According to DFT-r2SCAN, Nb₅Al [Cmmm, orthorhombic] has a calculated band gap of 0.00 eV. According to r2SCAN+rVV10, Pm-3n Nb3Te(111) on P63/mmc Ru(0001) has a work of separation of 4.24 J/m², a shortest distance across of 2.55 Å and a contact potential of -1.41 eV. According to r2SCAN+rVV10 with HSE06 band edges, Fm-3m TiN(100) on Pm-3m RbAu(100), fit 3 (remark: this method failed a lab check: a barrier's change between two metals on one substrate) has an electron barrier of -0.236 eV and a hole barrier of 0.417 eV. According to HSE06+SOC, the In₀.₆₂₅Al₀.₁₈₇₅Ga₀.₁₈₇₅As/In₀.₆₈₇₅Al₀.₁₂₅Ga₀.₁₈₇₅As₀.₃₁₂₅P₀.₆₈₇₅ heterojunction, coherently strained to (001)-oriented InP has an electron barrier from the first layer into the second of 0.216 eV, a hole barrier from the first layer into the second of 0.210 eV, a calculated first layer's gap of 0.856 eV and a calculated second layer's gap of 1.28 eV. According to r2SCAN+rVV10, ZnSiN₂ (010)/Ca₂Al₂O₅ (010) has a work of separation of 2.45 J/m², a shortest distance across of 1.67 Å and an interface dipole of 0.359 eV. At the HSE06+SOC level, the Al₀.₉₃₇₅In₀.₀₆₂₅As/Mg₀.₀₆₂₅Zn₀.₉₃₇₅Se heterojunction, coherently strained to (110)-oriented GaAs shows a hole barrier from the first layer into the second of 0.656 eV, a calculated first layer's gap of 1.90 eV and a calculated second layer's gap of 2.37 eV. At the r2SCAN+rVV10 level, Pm-3m FeCo(110) on P42/mnm SnO2(100) shows a shortest distance across of 1.89 Å and an interface dipole of -1.08 eV. At the r2SCAN+rVV10 level, Fe₃O₄ (111)/Au (111) shows a work of separation of 2.09 J/m², a shortest distance across of 2.60 Å and a contact potential of -1.50 eV. According to r2SCAN+rVV10, Mg (101̄0)/Ga₂Te₅ (101), fit 4 has a shortest distance across of 2.70 Å and an interface dipole of -0.806 eV. At the r2SCAN+rVV10 level, monolayer GaSe on ZrC(100) shows a unrelaxed work of separation of 0.515 J/m², a spacing of 3.06 Å, a work function of the contact of 3.99 eV and a change of vacuum level on adding the sheet of -0.149 eV. According to r2SCAN+rVV10, TiSi₂ (111) [Fddd]/SnO₂ (100), fit 2 has a shortest distance across of 1.62 Å and an interface dipole of -1.57 eV. According to DFT-r2SCAN, La8PtGe5 [I-4] has an energy of formation of -0.97 eV/atom. At the r2SCAN+rVV10 level, Co₂MnGa (110)/GaAs (110) shows a shortest distance across of 2.28 Å and an interface dipole of 0.492 eV. According to r2SCAN+rVV10, ErMg (110)/body-centered cubic W (110) has a work of separation of 3.39 J/m², a shortest distance across of 2.77 Å and a contact potential of -1.10 eV. According to r2SCAN+rVV10, Al (100)/CoGa₃ (001), fit 2 has a work of separation of 2.70 J/m², a shortest distance across of 2.35 Å and a contact potential of -0.448 eV. At the r2SCAN with HSE06 band edges level, amorphous SiO₂ with a Mo₃Hf overlayer (remark: a learned potential made the glass; doubtful) shows a hole barrier of 5.31 eV. At the r2SCAN+rVV10 with HSE06 band edges level, monoclinic HfZrO₄ (102̄) [ferroelectric hafnia (210)]/Ta₂O₅ (100) shows a valence offset (film less substrate) of 0.679 eV and a conduction offset (film less substrate) of 1.71 eV. According to r2SCAN+rVV10 with HSE06 band edges, WS₂ (0001)/KAuO₂ (001) has a valence offset (film less substrate) of 0.0766 eV and a conduction offset (film less substrate) of -1.32 eV. At the r2SCAN+rVV10 level, P63/mmc Mg(0001) on I4/mmm La2O2Te(101), fit 4 shows a shortest distance across of 2.00 Å and an interface dipole of 2.06 eV. At the r2SCAN+rVV10 level, cubic ZnS (110)/Sb₂Te₃ (0001) shows a work of separation of 0.265 J/m², a shortest distance across of 3.40 Å and an interface dipole of 0.217 eV. At the r2SCAN+rVV10 level, Pm-3m NiAl(110) on Fm-3m Rb2Se(110) (remark: this method failed a lab check: work of separation) shows a work of separation of 0.704 J/m². At the r2SCAN+rVV10 level, SrO (100)/NaNO₃ (101̄4) shows a work of separation of 0.345 J/m², a shortest distance across of 2.41 Å and an interface dipole of -0.0242 eV. According to r2SCAN+rVV10, MnTe (112̄0)/BP (110) has a work of separation of 0.782 J/m², a shortest distance across of 2.30 Å and an interface dipole of -0.506 eV. At the DFT-r2SCAN level, wolframite-type scandium orthotantalate shows an energy of formation of -3.49 eV/atom. According to r2SCAN+rVV10 with HSE06 band edges, Gd₂O₃ (110)/InGaSb₂ (112) [zincblende (110)] (remark: 4f levels left out) has a valence offset (film less substrate) of -2.36 eV and a conduction offset (film less substrate) of 2.92 eV. According to r2SCAN+rVV10 with HSE06 band edges, SrZnF₄ (101)/CuGaSe₂ (101) has a valence offset (film less substrate) of -4.14 eV and a conduction offset (film less substrate) of 2.15 eV. According to r2SCAN+rVV10, MnAs (101̄0)/Cu₂HgGeS₄ (001) has a shortest distance across of 2.40 Å and an interface dipole of -0.0249 eV. At the r2SCAN+rVV10 with HSE06 band edges level, Ca₂SiO₄ (100) with a Pb (110) overlayer (remark: this method failed a lab check: a barrier's change between two metals on one substrate) shows an electron barrier of 2.43 eV and a hole barrier of 3.50 eV. At the r2SCAN+rVV10 with HSE06 band edges level, R-3m NaInSe2(11-20) on P-3m1 ZrS2(0001) shows a valence offset (film less substrate) of 0.855 eV and a conduction offset (film less substrate) of 0.966 eV. At the HSE06 with r2SCAN's spin-orbit shift level, the 2D heterostructure Sb₂Te₂Se/GeI₂ shows a calculated lower sheet's gap of 2.66 eV and a calculated upper sheet's gap of 0.762 eV. At the DFT-r2SCAN level, amorphous ZrO₂ with a Ta₃Ba overlayer (remark: a learned potential made the glass; this method failed a lab check: effective work function on HfO₂) shows an effective work function of 3.58 eV. At the r2SCAN+rVV10 with HSE06 band edges level, CaHBr (001)/BaSnO₃ (100) shows a valence offset (film less substrate) of -0.645 eV and a conduction offset (film less substrate) of 1.92 eV.